- BiGe2ScSe5 in P3m1, No. 156: rVV10 DOS near EF (about ±0.2 eV) 0.253 states/eV per atom, Voigt–Reuss–Hill shear modulus 16.68 GPa, VRH-averaged elastic modulus E 42.80 GPa, elastic constant C11 68.06 GPa, elastic constant C12 27.21 GPa, elastic constant C13 19.97 GPa
- O2SSrZr in P4mm, No. 99: DFT-HSE06 theoretical energy gap 4.2 eV
- Nb2TiSiC4 in P3m1: PET-OMat-S (machine-learned potential) elastic constant C44 48.36 GPa, Voigt-Reuss-Hill Poisson ratio ν_VRH 0.350, polycrystalline longitudinal elastic wave velocity vl 7.175 km/s, polycrystalline transverse sound velocity 3.446 km/s, θD^el 488.4 K
- F6NaRu in R-3, No. 148, (0001) plane strained biaxially by +1%, remaining dimensions unchanged: PET-OMat-S (machine-learned potential) (remark: doubtful: it relaxed to a cell whose proportions differ from the given one's by over 8%) lowest zone-centre optic mode frequency (negative when imaginary) 44.24 cm-1
- O4Pb2TiZr3 in Amm2, No. 38: r2SCAN+rVV10 formation energy from the elements -2.3 eV/atom
- MgHfN2 in I41/amd: DFT (LDA) formation energy from the elements -1.8 eV/atom
- Co3LaPd2 in Cmmm, No. 65, -1% [010] uniaxial strain: PBEsol+DMFT largest screened d-shell local moment in the paramagnetic phase 1.222 μ_B, maximum short-time (τ = 0) d-shell moment 1.727 μ_B, quasiparticle mass enhancement 1/Z 3.437
- CaNO2Sb in Ima2, No. 46: mBJ hole effective mass (harmonic mean over directions) 1.849 m₀
- AcNa2Se4Y in P2/m, No. 10: optB86b-vdW atomic volume 28 Å³ per atom
- Bi3BrI2Sr6 in C2/m, No. 12: HISS theoretical energy gap 1.6 eV
- Co2LaZr in P4/mmm, No. 123: HSE12s (remark: without LO-TO splitting) maximum zone-center phonon frequency (no LO-TO splitting) 211 cm-1
- ordered Mg0.25Zn0.75O in P-43m, No. 215: DFT-PBEsol atomic volume 12 Å³ per atom
- BiCaClMg in R-3m, No. 166: vdW-DF3-opt1 atomic volume 27 Å³ per atom
- BaF10La2Sr in C2, No. 5: r2SCAN+SOC formation energy from the elements -4.3 eV/atom
- Br3Cl3Cs2Zr in P1, No. 1: r2SCAN+rVV10 formation energy from the elements -2.3 eV/atom
- Mg3STe2 in Cc, No. 9, biaxial ε∥ = +0.75%, (001) plane: DFT (LDA) theoretical energy gap 2.2 eV
- IrNiSi4 in P4/mmm, No. 123: DFT-r2SCAN DOS near EF (about ±0.2 eV) 0.174 states/eV per atom
- Al2GaPt9 in P-3m1, No. 164: AM05 atomic volume 14 Å³ per atom
- Ta3AlC2 in P63/mmc, +0.5% uniaxial strain along [0001]: DFT (LDA) DOS near EF (about ±0.4 eV) 0.194 states/eV per atom
- GeInNaO4 in I-4, No. 82: r2SCAN+rVV10 theoretical energy gap 3.0 eV
- AlAs2In2Sb in Cm, No. 8: DFT-r2SCAN formation energy from the elements -0.4 eV/atom
- CuLu2O4 in Cmce, No. 64, at the lattice parameters of La2CuO4: DFT-PBEsol DOS near EF (about ±0.4 eV) 0.198 states/eV per atom
- CdSeSn2Te2 in C2, No. 5: DFT-HSE06 (remark: doubtful: it includes the strain energy of another functional's geometry) formation energy from the elements -0.3 eV/atom
- rock-salt cadmium selenide: DFT-PBEsol (remark: without LO-TO splitting) maximum zone-center phonon frequency (no LO-TO splitting) 100 cm-1 [experiment: CdSe (wurtzite, P63mc): zone-centre TO phonon = 169.1 cm⁻¹ (A1, Raman)]